Calculated properties

Task: estimate the r2SCAN ΔSCF on r2SCAN+rVV10 geometries result for a C atom (bonded to 3 H and Si; one of 3 alike) of intact adsorbed SiMe3(OEt) on bare TiN(100) (coverage 0.86 per nm²) (remark: not checked against measurements).
Answer: initial-state part of the C 1s shift (relative to C bonded to 3 H and Si in gaseous SiMe3(OEt), after adding the adsorbate-free surface's work function) 0.77 eV

Task: estimate the RPBE//r2SCAN+rVV10 result for the etch step (*O)3SiF + HCl(g) → (*O)2SiClF + *OH (HCl breaking the Si-O back bond) on amorphous SiO2 with 1.4 free OH per nm² (at the Si that starts bonded to F at 1.58, O at 1.63, O at 1.63 and O at 1.65 Å, whose 1.65 Å bond breaks, 1.45 nm² cell) (remark: not checked against measurements; one patch of a glass that a learned potential made; one site of one small amorphous model; other bonds change too; the surface is metastable, as it has a lower form).
Answer: ΔE$_{rxn}$ from isolated reactants to product -0.89 eV

Task: estimate the PBE0-D3(BJ)/SMD//B3LYP-D4 with 12 explicit outer waters result for the aqueous equilibrium [VOCl(OH)(H2O)3]⁺ + Cl⁻ + H⁺ ⇌ [VOCl2(H2O)3]⁺ + H2O (remark: not checked against measurements, and ωB97M-V/SMD's mean absolute error on binding constants is 1.8 log units).
Answer: log10 equilibrium constant (25 °C) -7.2

Task: estimate the HSE06 on r2SCAN geometries result for an O atom (bonded to 4 In at 2.10 to 2.36 Å) in low-density a-InGaZnO$_4$ (ρ = 5.24 g/cm³) (defect-free, quenched sample 2) (remark: such values missed their lab check; a learned potential made the glass).
Answer: NQCC C_Q for ¹⁷O 3.25 MHz

Q: What does rev-vdW-DF2 give for Mo(C$_2$H$_5$)F$_2$* on Mo(110)?
A: The C–C bond length in the adsorbate is 1.53 Å and the longest Mo-F bond length in the adsorbate is 2.13 Å.

Task: estimate the DFT (r2SCAN) result for a free-standing 3.11 nm thick (110) film of CuAl2 (I4/mcm) (29 atomic layers, both faces Al-terminated and cut 1.35 Å above the next Al layer, 300 K, current along [001]) (remark: not checked against measurements).
Answer: width-normalised ballistic conductance for a chemical potential shift of -0.2 eV 32.8 G₀/nm, width-normalised ballistic conductance for a chemical potential shift of -0.1 eV 35.1 G₀/nm, width-normalised ballistic conductance for a chemical potential shift of +0.1 eV 35.6 G₀/nm and width-normalised ballistic conductance for a chemical potential shift of +0.2 eV 34.6 G₀/nm

Task: estimate the RPBE result for an interfacial O vacancy in the SiO$_2$/Si(001) model 2 (0.3 Å into the amorphous SiO2 from interface 1, total charge 0, reaction: Si-Si + H2O → Si-OH + H-Si) (remark: one path at one site in one model; the bonds that change differ from those named; not checked against measurements).
Answer: E$_a$ (forward) 0.27 eV, activation energy of the reverse reaction 1.62 eV and reaction energy, ΔE -1.36 eV

Q: What does ωB97M-V//ωB97X-D3(BJ) give for dissociative electron attachment to gas-phase SeO$_2$Cl$_2$ yielding SeOCl$_2$⁻ + O (remark: not checked against measurements)?
A: The thermochemical threshold at 0 K is -0.72 eV.

Task: estimate the PBE0-D3(BJ)//ωB97X-D3(BJ) result for dissociative ionization of gas-phase CHF=CF by electron impact to give H⁺ + C$_2$F$_2$ + 2e⁻ (parent molecule: 1,2-difluorovinyl radical) (remark: not checked against measurements).
Answer: thermochemical threshold at 0 K 16.43 eV

Task: estimate the B2GP-PLYP-D3(BJ)//ωB97X-D3(BJ) result for the gas-phase dissociative ionization e⁻ + Ir(CO)(PMe3) → Ir(CO)⁺ + PMe3 + 2 e⁻ (remark: not checked against measurements).
Answer: thermochemical threshold at 0 K 11.26 eV

Q: What does r2SCAN on HSE06 geometries give for the $\mathrm{N_{O}}$ defect in hafnon (hafnium(IV) silicate) (charge 0, spin 1/2, about Cs symmetry, nucleus: O with 1 Si at 1.63 Å and 2 Hf at 2.11 to 2.26 Å, 3.04 Å from the atom with the most spin, mean of 2 alike) (remark: in a test radical the isotropic part was over 25% off the all-electron value)?
A: The ¹⁷O isotropic hyperfine coupling constant is -2.47 MHz and the anisotropic ¹⁷O hyperfine coupling constant b (A∥ = a + 2b) is -1.84 MHz.

Q: What does ωB97X-D3(BJ) give for the transition state of the gas-phase silylation Si(CH3)3(N(CH3)2) + SiH4 → CH3Si(CH3)2SiH3 + HN(CH3)2 (singlet path)?
A: The imaginary frequency magnitude is 158 cm⁻¹ and the sum of Hirshfeld charges on the atoms of the first reactant is 0.33 e.

Task: estimate the r2SCAN on r2SCAN+rVV10 geometries result for an O atom (bonded to H and O; donating an H bond to O) of intact adsorbed H2O2 on HfO$_2$($\bar{1}$11) (monoclinic, hydroxylated, 2.3 terminal OH nm⁻² + 2.3 bridging OH nm⁻²) (coverage 0.76 per nm²).
Answer: O Bader charge (ground state) -0.63 e

Task: estimate the DD-PBE0 on HSE06 geometries result for Ag on Si's site in diamond cubic Si (Fd-3m) (charge -1, spin 1, about C3v symmetry) (remark: the ground state is unsure).
Answer: net unpaired spin on all silver atoms combined 0.30 electrons and net unpaired spin on all silicon atoms combined 1.70 electrons

Task: estimate the harmonic transition-state theory on RPBE//rev-vdW-DF2 result for the H-transfer step from adsorbed HCOO to the Cu(111) surface, HCOO* → CO$_2$* + H*.
Answer: log10 k$_{fwd}$ (s⁻¹) at 200 °C 4.9, log10 k$_{fwd}$ (s⁻¹) at 300 °C 6.4, log10 k$_{fwd}$ (s⁻¹) at 400 °C 7.6 and common logarithm of the rate constant of the back reaction in s⁻¹ per site, at 300 °C and unit coverages 2.2

Task: estimate the HSE06 on r2SCAN+rVV10 geometries result for AlN (wurtzite), Cr content 8.33% of cation sites (stress-free, one quasi-random Al44Cr4N48 cell, lowest unconstrained path found for polarization reversal in 48 formula units) (remark: not checked against measurements).
Answer: polarization reversal barrier 87.2 meV per formula unit

Q: What does rev-vdW-DF2 give for the reaction SiF* + H* → HF* + Si* on Ni/Si-terminated NiSi(010) (axes b < a < c)?
A: The breaking F-Si bond distance at the TS is 2.04 Å, the r(F···H) of the newly forming bond in the transition structure is 1.12 Å, the transition-state imaginary-mode wavenumber with immobile slab atoms, sign dropped is 790 cm⁻¹, the net QTAIM charge on the adsorbate in the transition state is 0.23 e and the change in forward activation energy on including zero-point energy is -0.09 eV.

Task: estimate the a collision-limit estimate on CCSD(T)//PBE0-D3(BJ) result for the gas-phase reaction Ti(CF3)(OMe)3 → Ti(CF3)(OMe)2 + OMe (remark: not checked against measurements; a species has a lower, rearranged form).
Answer: log10 of the upper-bound first-order rate constant (s⁻¹) in the high-pressure limit at 200 °C -26.4, log10 of the upper-bound first-order rate constant (s⁻¹) in the high-pressure limit at 300 °C -18.3 and log10 of the upper-bound first-order rate constant (s⁻¹) in the high-pressure limit at 400 °C -12.6

Q: What does r2SCAN+rVV10 give for polar orthorhombic (Pca21) HfO2 with Al on 12.5% of the cation sites and compensating vacancies on 3.12% of the O sites, with the dopants clustered on neighbouring sites (stress-free, Hf28Al4O62 cell)?
A: The cell volume divided by the number of cation sites is 32.65 Å3 and the avg. polar displacement of anions vs. ideal fluorite lattice sites is 0.234 Å.

Q: What does RPBE//rev-vdW-DF2 give for the reaction C2H5* → CH3CH* + H* on Sc/Si-terminated ScSi(010) (axes c < a < b) (remark: not checked against measurements)?
A: The energy of reaction with all species adsorbed separately is 0.93 eV.

Q: What does DFT (r2SCAN) give for As migration by the interstitial mechanism in bixbyite In2O3 (Ia-3) (path: the lowest for long-range travel, charge +3) (remark: a rival form or path lies close; not checked against measurements)?
A: The ΔV$_m$ (> 0 if the migration barrier rises under compression) is 4.0 Å3, the strain derivative of the migration barrier for biaxial strain in the (001) plane (tensile positive), minimum over orientations is -58 meV/%, the strain derivative of the migration barrier for biaxial strain in the (001) plane (tensile positive), maximum over orientations is -25 meV/%, the smallest signed change in migration barrier per unit tensile strain over all orientations, uniaxial stress along [110] is -66 meV/% and the largest (most positive) strain coefficient of the migration energy among orientations, under uniaxial tension along [110] is 49 meV/%.

Q: What does LC-ωPBE-D3(BJ)/SMD//B3LYP-D4 give for the aqueous cleavage of the Si-O bond of Si(CH2NH2)(OH)2-OSiH3 (a cluster model of a low-k film or a silane's monolayer) by water (helped by H3PO4) (3 further explicit waters, etchant at 1 mol/L, associative path) (remark: this method missed its lab check)?
A: The ΔG‡(25 °C, largest rise from reactants or any earlier minimum) is 48.0 kJ mol⁻¹ and the log10 of the per-bond transition state theory rate in s⁻¹ at 25 °C in 1 M etchant is 4.4.

Q: What does CCSD(T)//ωB97X-D3(BJ) give for dissociative electron ionisation of an isolated Si(GeH$_3$)Cl$_3$ molecule into Si(GeH$_3$)Cl$_2$⁺, atomic chlorine and 2 outgoing electrons (remark: not checked against measurements)?
A: The thermochemical threshold at 0 K is 11.82 eV.

Task: estimate the ωB97M-V//r2SCAN+rVV10 result for SiMe3(OH) adsorbed on hydroxylated anatase TiO2(001), with 4.7 terminal OH per nm² (coverage 0.78 per nm², intact) (remark: not checked against measurements; the real surface's reconstruction is left out).
Answer: adsorption energy, negative when adsorption is favourable -0.92 eV